| crystal | case | functional | remark | (+/0) defect level below the bottom of the conduction band [eV] | (0/-) defect level below the bottom of the conduction band [eV] | (+/0) defect level above the top of the valence band [eV] | (0/-) defect level above the top of the valence band [eV] |
|---|---|---|---|---|---|---|---|
| single N-for-O substitution in a low-density model of amorphous InGaZnO4 at 4.75 g/cm³ | oxygen site, original nearest neighbors: Ga 1.81 Å, In 2.05 Å, In 2.21 Å | HISS | a learned potential made the glass; not checked against measurements, and a related check on crystals missed; a single hole may be bound too weakly; one site in one model; may include the glass's own relaxation | 2.12 | 0.98 | 1.52 | 2.66 |